Simulation summary

According to AM05, Mg₅RhCu (P4/mmm) has a formation energy of -0.05 eV per atom.

According to PET-OMat-S (machine-learned potential), Ti₄FeCo₃ (I4/mmm) (ordering with I4/mmm symmetry, 50% of pairs unlike) has a formation energy of -0.40 eV per atom.

At the r2SCAN meta-GGA level, ScTa₂In₃ (Cmmm) shows a formation energy of -0.05 eV per atom.

At the r2SCAN meta-GGA level, BaRhCoSnSi (Imm2) shows a formation energy of -0.51 eV per atom.

At the HSE06 hybrid DFT level, NiPb₄ (P3₁21) shows a formation energy of 0.05 eV per atom.

At the MS-PBEl level, HfTaSTe₃ (P3m1) (remark: doubtful: it includes the strain energy of another functional's geometry) shows a formation energy of -0.64 eV per atom.

According to PET-OMat-S (machine-learned potential), YNi₄Cd (F4̄3m) has a formation energy of -0.35 eV per atom.

At the PET-MAD-S 1.6 (machine-learned potential) level, ordered Sn₀.₅Ge₀.₅Se₀.₅Te₀.₅ (R3̄m) (ordering with R3̄m symmetry, 38% of pairs unlike) shows a formation energy of -0.19 eV per atom.

According to DFT (PBEsol), Y2NiZnO6 (C2/m) has a formation energy of -2.33 eV per atom.

At the AM05 level, LiCu₄S₄ (P3̄m1) shows a formation energy of -0.38 eV per atom.

According to r2SCAN meta-GGA, RbInP (C2/m) has a formation energy of -0.52 eV per atom.

At the HSE06 hybrid DFT level, La4Zn2Ga (R-3m) shows a formation energy of -0.30 eV per atom.

At the r2SCAN-L level, Ta₆FeBi₂ (P6̄2m) shows a formation energy of 0.32 eV per atom.

At the PET-OMat-S (machine-learned potential) level, CoNi (C2/m) shows a formation energy of 0.01 eV per atom.

According to r2SCAN meta-GGA, ordered ZnAs₀.₇₅P₁.₂₅ (P1) has a formation energy of -0.27 eV per atom.

According to PET-OMAD-S (machine-learned potential), Mg₅HgSSe₅ (R3) has a formation energy of -1.07 eV per atom.